Relaxed structures from a DFT study of these cases:
- an O vacancy with added H near the interface of SiO2 on Si(001) (model 3)
- an O vacancy near the interface of SiO2 on Si(001) (model 3)

They can include metastable forms and reference structures, such as a clean host or a free molecule. Learned potentials proposed many of the starting structures, and made any amorphous part.

A periodic cell (H7O68Si133, charge -1), relaxed in r2SCAN:
208
Lattice="10.8886 0 0 0 10.8886 0 0.5359 0.1607 30.0152" pbc="T T T"
O 2.814 8.197 0.138
O 8.321 2.71 0.235
Si 4.403 4.116 0.633
Si 1.659 7.108 0.601
Si 3.934 9.319 0.616
Si 1.288 1.294 0.709
Si 9.142 9.106 0.738
Si 7.25 1.57 0.771
Si 9.434 3.78 0.827
Si 7.455 7.385 0.758
Si 2.82 5.417 1.843
Si 5.579 8.215 1.933
Si 2.833 0.04 1.958
Si 8.326 5.526 1.956
Si 0.094 8.214 1.962
Si 5.678 2.778 2.053
Si 8.302 10.85 2.091
Si 0.047 2.624 2.168
Si 4.23 1.388 3.32
Si 1.491 4.091 3.316
Si 4.225 6.768 3.256
Si 1.461 9.574 3.338
Si 6.991 4.171 3.391
Si 9.717 6.794 3.368
Si 6.842 9.569 3.402
Si 9.635 1.271 3.513
Si 2.855 8.158 4.629
Si 2.859 2.739 4.685
Si 0.164 5.438 4.73
Si 5.565 5.473 4.714
Si 8.281 8.169 4.683
Si 5.533 0.044 4.758
Si 8.297 2.744 4.753
Si 0.15 10.851 4.81
Si 1.508 1.379 6.088
Si 6.918 1.397 6.099
Si 4.219 4.092 6.062
Si 9.685 4.08 6.095
Si 1.522 6.819 6.057
Si 6.933 6.826 6.078
Si 4.176 9.521 6.059
Si 9.634 9.497 6.1
Si 5.566 2.748 7.448
Si 8.3 5.444 7.427
Si 2.871 5.454 7.424
Si 11.02 8.147 7.43
Si 5.56 8.188 7.431
Si 2.842 10.888 7.44
Si 8.287 10.902 7.436
Si 0.142 2.719 7.46
Si 4.209 1.371 8.786
Si 9.646 1.361 8.818
Si 1.524 4.082 8.788
Si 6.945 4.092 8.809
Si 4.218 6.811 8.806
Si 9.668 6.788 8.791
Si 1.469 9.528 8.796
Si 6.913 9.558 8.797
Si 11.044 5.423 10.132
Si 8.282 8.164 10.11
Si 2.877 2.726 10.163
Si 8.287 2.724 10.19
Si 5.59 5.453 10.165
Si 2.839 8.174 10.154
Si 5.554 10.927 10.162
Si 11.006 10.881 10.171
Si 1.515 1.35 11.503
Si 4.252 4.08 11.537
Si 9.709 4.078 11.506
Si 1.496 6.777 11.507
Si 6.955 6.821 11.511
Si 9.612 9.504 11.493
Si 4.197 9.553 11.504
Si 6.877 1.396 11.567
Si 8.334 5.439 12.834
Si 10.946 8.091 12.824
Si 5.572 8.2 12.834
Si 8.216 10.839 12.84
Si 11.071 2.711 12.858
Si 2.905 5.457 12.872
Si 2.853 10.895 12.9
Si 5.555 2.768 13.007
Si 9.613 1.323 14.088
Si 1.426 9.439 14.116
Si 1.567 4.086 14.224
Si 4.262 6.861 14.23
Si 7.004 4.185 14.299
Si 9.615 6.788 14.285
Si 6.859 9.522 14.288
Si 4.139 1.387 14.356
Si 10.892 10.75 15.393
Si 8.341 2.687 15.519
Si 11.059 5.411 15.539
Si 2.798 8.165 15.512
Si 5.738 5.685 15.63
Si 8.223 8.151 15.649
Si 3.069 3.013 15.733
Si 5.557 10.949 15.686
O 1.07 0.869 16.134
Si 5.135 3.669 16.502
Si 10.094 3.655 16.739
Si 7.239 1.195 16.941
Si 1.702 6.588 16.861
Si 4.003 9.618 16.878
Si 9.372 9.743 16.886
Si 0.83 2.049 17.218
O 2.325 2.7 17.211
Si 6.878 7.046 17.26
H 2.739 5.644 17.355
O 8.324 10.901 17.375
H 3.092 10.516 17.646
H 9.714 4.067 18.104
O 5.168 3.887 18.167
O 1.023 7.28 18.185
O 9.925 9.032 18.269
O 6.936 1.903 18.402
Si 5.366 8.5 18.37
O 0.344 1.277 18.563
Si 6.434 3.325 18.994
O 9.546 6.459 18.985
Si 10.579 7.716 18.96
O 7.657 4.401 19.054
Si 7.985 5.997 19.162
O 5.976 9.784 19.237
O 4.729 7.504 19.532
Si 10.928 1.245 20.137
O 9.337 1.171 20.495
O 5.896 3.093 20.49
O 11.029 8.137 20.462
O 0.662 2.596 20.738
O 7.7 6.354 20.747
Si 5.657 10.379 20.712
O 0.709 10.778 20.747
O 4.673 0.771 20.788
O 3.271 2.943 21.048
Si 4.547 7.66 21.135
Si 4.731 2.316 21.278
O 1.6 4.953 21.415
Si 10.944 9.446 21.403
O 7.047 10.862 21.359
O 3.019 7.271 21.504
O 4.926 9.186 21.547
Si 8.597 0.257 21.619
Si 1.797 3.335 21.598
O 9.372 9.728 21.694
O 5.487 6.664 21.99
Si 6.989 6.112 22.181
Si 2.325 6.07 22.328
O 6.975 4.554 22.66
O 5.194 2.499 22.83
O 0.81 9.166 22.801
O 8.72 1.004 23.044
O 1.548 2.835 23.113
O 3.472 5.25 23.128
O 1.332 6.68 23.444
O 7.679 6.969 23.378
Si 6.198 3.499 23.625
H 2.021 3.251 23.841
Si 0.66 8.054 23.958
O 10.007 7.745 24.24
Si 8.089 1.22 24.503
O 7.208 2.578 24.489
O 5.34 4.375 24.687
Si 3.921 5.131 24.661
Si 8.573 7.219 24.698
O 7.193 10.805 24.918
O 2.75 4.219 25.327
O 4.039 6.588 25.335
O 1.337 8.586 25.31
O 9.328 1.431 25.524
O 8.723 5.815 25.512
O 7.959 8.365 25.678
O 5.441 8.837 25.728
H 2.808 10.584 25.82
Si 6.89 9.56 25.921
O 0.759 2.694 26.168
Si 4.543 7.671 26.429
Si 2.135 9.433 26.431
Si 10.156 2.237 26.645
Si 2.038 3.57 26.621
O 9.352 3.611 26.982
Si 8.969 5.191 26.986
O 3.25 8.415 27.064
O 3.123 2.613 27.336
O 5.292 4.155 27.422
O 6.94 10.187 27.421
O 5.4 6.838 27.536
O 1.639 4.785 27.598
O 1.099 9.976 27.552
O 5.381 1.447 27.732
O 10.187 6.029 27.683
O 7.604 5.366 27.826
O 10.348 1.197 27.881
Si 4.574 2.818 28.014
Si 6.021 5.448 28.101
Si 6.156 0.23 28.488
Si 0.577 5.532 28.556
Si 11.021 10.774 28.575
O 9.915 9.744 29.172
O 1.37 6.735 29.286
H 7.705 7.313 29.338
O 5.096 10.187 29.286
O 7.213 0.926 29.483
O 4.421 3.109 29.6
O 10.906 4.448 29.604
H 2.342 2.389 29.722
O 5.765 5.359 29.705
O 0.952 0.342 29.886

A periodic cell (H7O68Si133, net moment 1 μB), relaxed in r2SCAN:
208
Lattice="10.8886 0 0 0 10.8886 0 0.5359 0.1607 30.0152" pbc="T T T"
O 2.811 8.196 0.143
O 8.319 2.709 0.236
Si 4.397 4.111 0.627
Si 1.656 7.105 0.598
Si 3.93 9.319 0.618
Si 1.285 1.291 0.71
Si 9.138 9.103 0.737
Si 7.247 1.568 0.765
Si 9.432 3.779 0.823
Si 7.449 7.383 0.759
Si 2.816 5.415 1.841
Si 5.575 8.214 1.936
Si 2.83 0.04 1.961
Si 5.675 2.775 2.049
Si 8.322 5.524 1.957
Si 0.09 8.211 1.961
Si 8.298 10.849 2.089
Si 0.042 2.624 2.169
Si 4.227 1.39 3.322
Si 1.487 4.092 3.315
Si 4.219 6.767 3.255
Si 1.455 9.573 3.338
Si 6.983 4.169 3.39
Si 9.712 6.794 3.368
Si 6.839 9.57 3.403
Si 9.629 1.271 3.512
Si 2.85 8.159 4.629
Si 2.855 2.743 4.686
Si 0.16 5.439 4.73
Si 5.558 5.473 4.714
Si 8.278 8.171 4.683
Si 5.53 0.046 4.759
Si 8.29 2.743 4.752
Si 0.144 10.851 4.809
Si 1.502 1.38 6.085
Si 6.913 1.398 6.104
Si 4.21 4.098 6.069
Si 9.679 4.081 6.093
Si 1.516 6.822 6.059
Si 6.928 6.827 6.076
Si 4.172 9.523 6.057
Si 9.63 9.499 6.103
Si 8.295 5.446 7.423
Si 2.86 5.463 7.433
Si 5.558 8.19 7.429
Si 11.016 8.151 7.434
Si 2.837 10.89 7.436
Si 8.285 10.902 7.443
Si 0.137 2.72 7.458
Si 5.56 2.751 7.452
Si 4.199 1.374 8.783
Si 9.649 1.363 8.822
Si 1.508 4.086 8.791
Si 6.941 4.099 8.808
Si 4.213 6.823 8.808
Si 9.663 6.788 8.79
Si 1.468 9.532 8.798
Si 6.91 9.554 8.801
Si 11.029 5.426 10.141
Si 8.28 8.156 10.115
Si 2.867 2.733 10.161
Si 8.287 2.732 10.186
Si 5.582 5.459 10.161
Si 2.839 8.189 10.165
Si 5.547 10.932 10.154
Si 11.012 10.885 10.178
Si 1.514 1.366 11.516
Si 6.873 1.401 11.548
Si 4.241 4.089 11.533
Si 9.685 4.086 11.528
Si 1.496 6.778 11.504
Si 6.941 6.818 11.52
Si 9.616 9.499 11.488
Si 4.19 9.585 11.52
Si 10.955 8.091 12.82
Si 5.57 8.219 12.831
Si 8.209 10.843 12.814
Si 11.057 2.718 12.872
Si 8.312 5.447 12.874
Si 2.902 5.457 12.881
Si 2.855 10.933 12.933
Si 5.557 2.777 12.992
Si 9.598 1.309 14.076
Si 1.44 9.442 14.105
Si 1.565 4.082 14.233
Si 4.268 6.872 14.217
Si 6.988 4.161 14.323
Si 9.629 6.784 14.288
Si 6.881 9.529 14.27
Si 4.191 1.414 14.39
Si 10.9 10.743 15.38
Si 8.372 2.673 15.538
Si 2.799 8.174 15.512
Si 11.053 5.406 15.56
Si 5.801 5.76 15.636
Si 8.264 8.177 15.636
Si 5.573 10.911 15.697
Si 3.042 2.991 15.758
O 1.073 0.881 16.099
Si 10.11 3.649 16.777
Si 4.351 4.534 16.849
Si 1.682 6.613 16.849
Si 7.291 1.13 16.948
Si 3.997 9.615 16.894
Si 9.431 9.726 16.892
Si 0.82 2.009 17.235
H 2.987 5.583 17.233
O 2.33 2.625 17.25
Si 6.931 7.112 17.268
O 8.371 10.873 17.409
H 3.09 10.533 17.641
O 5.129 3.859 18.112
H 9.729 4.036 18.147
O 1.079 7.227 18.242
O 6.883 1.922 18.319
O 9.99 8.988 18.25
Si 5.381 8.518 18.38
O 11.194 1.212 18.547
Si 6.407 3.338 18.934
O 7.613 4.427 18.956
O 9.572 6.432 18.983
Si 10.614 7.682 18.988
Si 7.999 6.006 19.152
O 5.987 9.802 19.235
O 4.756 7.497 19.522
Si 10.925 1.226 20.136
O 5.886 3.101 20.428
O 9.337 1.17 20.505
O 11.033 8.121 20.486
O 0.687 2.59 20.677
O 7.711 6.322 20.735
Si 5.658 10.387 20.718
O 4.674 0.778 20.765
O 0.708 10.765 20.751
O 3.28 2.961 21.01
Si 4.555 7.654 21.131
Si 4.734 2.325 21.25
O 1.599 4.953 21.395
Si 10.943 9.439 21.421
O 7.046 10.872 21.362
O 3.027 7.259 21.48
O 4.924 9.185 21.532
Si 8.598 0.254 21.633
Si 1.802 3.335 21.566
O 9.366 9.719 21.684
O 5.502 6.662 21.976
Si 7 6.1 22.18
Si 2.325 6.066 22.318
O 6.98 4.543 22.647
O 5.209 2.502 22.792
O 0.806 9.17 22.817
O 8.729 0.991 23.056
O 1.547 2.814 23.071
O 3.471 5.245 23.114
O 1.335 6.682 23.428
O 7.693 6.959 23.367
Si 6.2 3.492 23.617
H 1.993 3.231 23.816
Si 0.662 8.047 23.968
O 10.009 7.733 24.241
Si 8.085 1.208 24.513
O 7.203 2.565 24.479
O 5.332 4.362 24.671
Si 3.913 5.12 24.654
Si 8.575 7.209 24.701
O 7.184 10.795 24.915
O 2.74 4.205 25.308
O 4.034 6.575 25.331
O 1.34 8.569 25.32
O 9.317 1.421 25.537
O 8.718 5.805 25.512
O 7.955 8.358 25.671
O 5.437 8.824 25.72
H 2.808 10.572 25.822
Si 6.883 9.549 25.919
O 0.754 2.687 26.159
Si 4.54 7.659 26.426
Si 2.137 9.423 26.439
Si 2.032 3.563 26.612
Si 10.154 2.231 26.65
O 9.352 3.605 26.986
Si 8.968 5.185 26.988
O 3.252 8.403 27.068
O 3.12 2.611 27.329
O 5.292 4.147 27.416
O 6.932 10.176 27.419
O 5.4 6.829 27.53
O 1.635 4.781 27.587
O 1.101 9.969 27.558
O 5.376 1.44 27.729
O 10.185 6.027 27.681
O 7.604 5.361 27.83
O 10.354 1.195 27.887
Si 4.571 2.812 28.009
Si 6.02 5.44 28.098
Si 6.152 0.225 28.485
Si 0.577 5.528 28.55
Si 11.023 10.769 28.578
O 9.913 9.741 29.175
O 1.372 6.73 29.282
H 7.695 7.31 29.34
O 5.095 10.186 29.291
O 7.211 0.923 29.479
O 4.416 3.104 29.596
O 10.907 4.447 29.604
H 2.338 2.389 29.725
O 5.76 5.354 29.703
O 0.952 0.335 29.894

A periodic cell (H7O68Si133, charge +1), relaxed in r2SCAN:
208
Lattice="10.8886 0 0 0 10.8886 0 0.5359 0.1607 30.0152" pbc="T T T"
O 2.811 8.197 0.146
O 8.317 2.709 0.241
Si 4.404 4.109 0.631
Si 1.657 7.104 0.598
Si 3.934 9.317 0.616
Si 1.29 1.29 0.713
Si 9.142 9.103 0.742
Si 7.25 1.565 0.768
Si 9.434 3.779 0.823
Si 7.453 7.381 0.764
Si 2.819 5.414 1.842
Si 5.577 8.213 1.937
Si 2.834 0.037 1.965
Si 8.324 5.522 1.964
Si 0.092 8.211 1.967
Si 5.678 2.774 2.056
Si 8.301 10.848 2.094
Si 0.043 2.623 2.17
Si 4.227 1.39 3.327
Si 1.486 4.091 3.316
Si 4.22 6.767 3.257
Si 1.457 9.573 3.344
Si 6.983 4.169 3.399
Si 9.714 6.795 3.375
Si 6.839 9.57 3.404
Si 9.63 1.272 3.516
Si 2.852 8.156 4.634
Si 2.852 2.743 4.688
Si 0.162 5.436 4.735
Si 5.554 5.475 4.722
Si 8.277 8.172 4.687
Si 5.531 0.044 4.763
Si 8.291 2.742 4.759
Si 0.144 10.853 4.815
Si 1.5 1.383 6.092
Si 6.912 1.396 6.11
Si 4.2 4.099 6.073
Si 9.678 4.081 6.099
Si 1.518 6.817 6.066
Si 6.927 6.831 6.081
Si 4.173 9.521 6.062
Si 9.626 9.501 6.108
Si 5.552 2.752 7.449
Si 8.293 5.449 7.427
Si 11.013 8.147 7.431
Si 5.557 8.192 7.439
Si 2.835 10.888 7.438
Si 0.135 2.723 7.469
Si 2.855 5.458 7.453
Si 8.281 10.902 7.454
Si 4.193 1.376 8.783
Si 9.644 1.367 8.831
Si 1.493 4.087 8.82
Si 6.929 4.102 8.8
Si 4.218 6.822 8.822
Si 9.661 6.793 8.794
Si 1.466 9.525 8.793
Si 6.907 9.555 8.817
Si 8.283 8.155 10.129
Si 2.862 2.723 10.172
Si 8.266 2.742 10.179
Si 11.008 5.437 10.17
Si 5.593 5.46 10.179
Si 2.832 8.185 10.166
Si 5.538 10.94 10.161
Si 11.007 10.872 10.171
Si 1.505 1.342 11.515
Si 4.234 4.091 11.535
Si 9.627 4.107 11.541
Si 1.489 6.791 11.524
Si 6.96 6.814 11.546
Si 9.617 9.503 11.501
Si 4.182 9.581 11.516
Si 6.868 1.414 11.55
Si 11 2.696 12.809
Si 5.577 8.227 12.815
Si 8.204 10.856 12.809
Si 2.9 5.458 12.885
Si 10.957 8.108 12.852
Si 2.831 10.893 12.95
Si 5.555 2.796 12.998
Si 8.298 5.463 12.973
Si 9.581 1.324 14.075
Si 1.474 4.064 14.144
Si 4.277 6.896 14.205
Si 1.42 9.432 14.19
Si 6.888 9.533 14.25
Si 4.228 1.357 14.351
Si 6.933 4.166 14.413
Si 9.673 6.815 14.363
Si 10.911 10.83 15.413
Si 8.373 2.677 15.559
Si 2.825 2.8 15.597
Si 11.112 5.376 15.609
Si 2.824 8.142 15.561
Si 8.301 8.266 15.648
Si 5.753 5.832 15.716
Si 5.593 10.889 15.696
H 3.896 3.949 15.842
O 1.093 1.041 16.062
Si 10.07 3.681 16.836
Si 1.891 6.439 16.911
Si 3.992 9.639 16.906
Si 9.446 9.821 16.945
Si 7.252 1.167 16.956
Si 4.067 5.023 17.066
O 2.339 2.748 17.2
Si 0.819 2.094 17.288
Si 6.944 7.222 17.26
O 8.356 10.945 17.512
H 3.061 10.576 17.596
O 6.592 2.095 18.139
O 4.8 4.124 18.207
H 9.648 4.065 18.193
O 10.123 8.957 18.172
O 1.158 7.043 18.253
Si 5.383 8.576 18.398
O 0.384 1.221 18.568
O 7.417 4.537 18.824
Si 6.172 3.489 18.857
O 9.563 6.433 18.911
Si 10.684 7.621 18.933
Si 7.972 6.063 19.114
O 5.999 9.843 19.252
O 4.762 7.518 19.507
Si 10.934 1.211 20.159
O 5.775 3.167 20.366
O 11.083 8.088 20.425
O 9.338 1.132 20.481
O 0.647 2.587 20.717
O 7.747 6.314 20.711
Si 5.659 10.404 20.745
O 0.715 10.738 20.739
O 4.678 0.793 20.762
O 3.225 2.923 21.045
Si 4.565 7.655 21.129
Si 4.702 2.34 21.249
O 1.591 4.95 21.42
Si 10.949 9.393 21.38
O 7.049 10.877 21.39
O 3.046 7.234 21.469
O 4.917 9.19 21.53
Si 8.616 0.21 21.624
Si 1.762 3.332 21.614
O 9.361 9.66 21.6
O 5.536 6.667 21.944
Si 7.031 6.1 22.164
Si 2.348 6.053 22.336
O 7.001 4.539 22.612
O 5.234 2.51 22.764
O 0.793 9.131 22.782
O 8.803 0.91 23.057
O 1.498 2.826 23.117
O 3.502 5.225 23.111
O 7.725 6.954 23.349
O 1.379 6.681 23.454
Si 6.235 3.486 23.593
H 1.954 3.232 23.863
Si 0.677 8.042 23.97
O 10.032 7.706 24.254
O 7.256 2.545 24.411
Si 8.127 1.182 24.498
O 5.37 4.342 24.66
Si 3.948 5.101 24.655
Si 8.588 7.197 24.702
O 7.204 10.789 24.911
O 2.77 4.194 25.315
O 4.074 6.56 25.32
O 1.357 8.617 25.295
O 9.345 1.413 25.53
O 8.709 5.79 25.51
O 7.965 8.351 25.66
O 5.448 8.822 25.719
Si 6.895 9.545 25.918
H 2.841 10.587 25.861
O 0.769 2.692 26.161
Si 4.556 7.651 26.421
Si 2.155 9.43 26.444
Si 10.171 2.227 26.649
Si 2.05 3.562 26.621
O 9.357 3.595 26.983
Si 8.972 5.174 26.988
O 3.256 8.382 27.054
O 3.128 2.604 27.343
O 5.296 4.147 27.42
O 6.943 10.173 27.418
O 5.413 6.827 27.533
O 1.65 4.782 27.593
O 1.112 9.954 27.568
O 5.391 1.439 27.732
O 10.194 6.019 27.67
O 7.613 5.352 27.838
O 10.371 1.19 27.885
Si 4.582 2.808 28.015
Si 6.029 5.438 28.102
Si 6.161 0.22 28.485
Si 0.582 5.527 28.548
Si 11.034 10.763 28.581
O 9.92 9.741 29.182
O 1.369 6.731 29.287
H 7.702 7.304 29.346
O 5.099 10.182 29.289
O 7.216 0.913 29.488
O 4.429 3.098 29.604
O 10.906 4.449 29.605
H 2.346 2.392 29.733
O 5.766 5.353 29.708
O 0.96 0.331 29.898

A periodic cell (H7O68Si133, charge -1), relaxed in r2SCAN:
208
Lattice="10.8886 0 0 0 10.8886 0 0.5359 0.1607 30.0152" pbc="T T T"
O 2.829 8.189 0.14
O 8.335 2.702 0.237
Si 4.42 4.106 0.627
Si 1.674 7.098 0.6
Si 3.949 9.311 0.619
Si 1.305 1.289 0.714
Si 9.161 9.1 0.741
Si 7.265 1.559 0.768
Si 9.448 3.773 0.826
Si 7.472 7.378 0.765
Si 2.837 5.407 1.842
Si 5.594 8.208 1.939
Si 2.848 0.031 1.966
Si 8.342 5.517 1.967
Si 0.111 8.204 1.967
Si 5.693 2.769 2.053
Si 8.316 10.843 2.094
Si 0.059 2.616 2.172
Si 4.244 1.383 3.328
Si 1.506 4.084 3.32
Si 4.238 6.76 3.261
Si 1.474 9.565 3.348
Si 7.001 4.161 3.4
Si 9.733 6.788 3.378
Si 6.858 9.563 3.409
Si 9.646 1.265 3.519
Si 2.87 8.149 4.64
Si 2.872 2.736 4.695
Si 0.182 5.43 4.739
Si 5.575 5.466 4.724
Si 8.296 8.165 4.694
Si 5.549 0.039 4.767
Si 8.309 2.735 4.763
Si 0.16 10.845 4.819
Si 1.519 1.373 6.097
Si 6.931 1.39 6.117
Si 4.226 4.092 6.082
Si 9.699 4.072 6.104
Si 1.539 6.809 6.073
Si 6.946 6.821 6.087
Si 4.192 9.514 6.068
Si 9.646 9.493 6.118
Si 8.314 5.439 7.433
Si 0.145 8.138 7.444
Si 5.576 8.183 7.446
Si 2.853 10.88 7.446
Si 0.156 2.714 7.475
Si 5.576 2.744 7.463
Si 2.881 5.453 7.459
Si 8.299 10.896 7.464
Si 4.212 1.367 8.793
Si 9.667 1.359 8.842
Si 1.524 4.075 8.821
Si 6.959 4.093 8.818
Si 4.238 6.819 8.836
Si 9.682 6.777 8.805
Si 1.486 9.518 8.807
Si 6.923 9.546 8.824
Si 8.303 8.146 10.133
Si 2.881 2.71 10.186
Si 8.303 2.735 10.203
Si 11.043 5.42 10.171
Si 5.614 5.451 10.188
Si 2.853 8.184 10.188
Si 5.551 10.926 10.172
Si 11.029 10.866 10.187
Si 1.528 1.325 11.539
Si 4.256 4.081 11.542
Si 1.511 6.775 11.534
Si 9.642 9.484 11.51
Si 6.885 1.4 11.552
Si 9.694 4.085 11.563
Si 6.981 6.812 11.554
Si 4.188 9.591 11.551
Si 5.578 8.213 12.827
Si 8.222 10.838 12.807
Si 11.071 2.689 12.869
Si 2.921 5.446 12.894
Si 8.359 5.467 12.949
Si 10.986 8.097 12.866
Si 5.57 2.769 12.996
Si 2.838 10.899 13.007
Si 9.615 1.283 14.079
Si 1.569 4.046 14.22
Si 4.277 6.886 14.218
Si 1.461 9.37 14.239
Si 6.989 4.162 14.336
Si 6.888 9.529 14.252
Si 4.185 1.435 14.404
Si 9.713 6.799 14.383
Si 10.888 10.732 15.441
Si 8.386 2.672 15.507
Si 0.289 5.381 15.624
Si 5.767 5.738 15.637
Si 2.768 7.985 15.649
Si 8.285 8.235 15.65
Si 5.55 10.89 15.66
Si 3.078 3.067 15.783
O 1.076 0.897 16.094
Si 10.11 3.647 16.758
Si 7.187 1.212 16.881
Si 4.071 4.867 16.873
Si 3.968 9.584 16.851
Si 9.341 9.836 16.971
Si 0.842 2.03 17.228
Si 1.852 6.258 17.2
Si 6.911 7.147 17.211
O 2.358 2.623 17.251
O 8.275 0.111 17.457
H 3.072 10.521 17.588
O 0.99 7.507 17.99
O 6.563 2.128 18.089
H 9.684 4.02 18.123
O 4.861 4.229 18.208
Si 5.371 8.542 18.345
H 1.69 5.306 18.37
O 9.818 9.092 18.357
O 0.338 1.231 18.551
Si 6.176 3.526 18.819
O 7.483 4.507 18.862
O 9.568 6.465 18.9
Si 10.587 7.752 18.898
Si 7.986 6.056 19.077
O 5.999 9.803 19.228
O 4.756 7.512 19.496
Si 10.911 1.215 20.125
O 5.789 3.161 20.339
O 11.051 8.105 20.422
O 9.316 1.129 20.471
O 4.686 0.785 20.738
O 0.622 2.578 20.728
O 7.741 6.336 20.688
Si 5.654 10.383 20.701
O 0.698 10.757 20.742
O 3.224 2.911 21.035
Si 4.562 7.655 21.1
Si 4.713 2.337 21.201
O 1.581 4.935 21.428
Si 10.943 9.406 21.369
O 7.038 10.847 21.38
O 3.043 7.231 21.463
O 4.902 9.19 21.517
Si 8.6 0.21 21.607
Si 1.759 3.314 21.59
O 9.364 9.675 21.655
O 5.53 6.678 21.947
Si 7.03 6.111 22.126
Si 2.344 6.049 22.312
O 7.004 4.552 22.601
O 5.237 2.514 22.733
O 0.808 9.138 22.771
O 8.766 0.941 23.036
O 1.514 2.814 23.108
O 3.499 5.228 23.101
O 7.728 6.952 23.334
O 1.381 6.676 23.446
Si 6.229 3.493 23.56
H 1.994 3.231 23.829
Si 0.686 8.044 23.944
O 10.041 7.715 24.249
O 7.237 2.56 24.415
Si 8.113 1.201 24.478
O 5.368 4.344 24.643
Si 3.952 5.106 24.634
Si 8.593 7.202 24.674
O 7.201 10.803 24.915
O 2.779 4.204 25.315
O 4.08 6.562 25.313
O 1.365 8.608 25.283
O 9.34 1.429 25.51
O 8.724 5.803 25.502
O 7.968 8.355 25.642
O 5.453 8.826 25.72
H 2.849 10.58 25.848
Si 6.903 9.549 25.907
O 0.78 2.687 26.156
Si 4.563 7.649 26.412
Si 2.16 9.423 26.427
Si 10.175 2.228 26.63
Si 2.06 3.561 26.61
O 9.373 3.602 26.973
Si 8.986 5.182 26.975
O 3.262 8.381 27.047
O 3.142 2.605 27.332
O 5.316 4.14 27.41
O 6.955 10.167 27.415
O 5.42 6.823 27.524
O 1.657 4.774 27.591
O 1.118 9.954 27.551
O 5.399 1.431 27.727
O 10.207 6.02 27.668
O 7.626 5.354 27.826
O 10.37 1.182 27.862
Si 4.596 2.805 28.006
Si 6.042 5.435 28.093
Si 6.175 0.214 28.483
Si 0.593 5.522 28.548
Si 11.044 10.765 28.567
O 9.937 9.741 29.177
O 1.386 6.723 29.284
H 7.722 7.301 29.346
O 5.115 10.177 29.288
O 7.231 0.914 29.479
O 4.446 3.097 29.593
O 10.915 4.443 29.6
H 2.369 2.396 29.743
O 5.78 5.348 29.697
O 0.979 0.345 29.872
